DFT results

compound & system & method & remark & molecular adsorption energy (negative if bound) [eV] \\
\hline
a-SiO$_2$ with a surface OH coverage of 4.1 per nm² & (dimethylamino)trimethylsilane adsorbed, in-plane cell area 1.45 nm² & HSE06-D3(BJ)//r²SCAN+rVV10 & not checked against measurements; one patch of a glass that a learned potential made; the slab has a lower form & -1.18 \\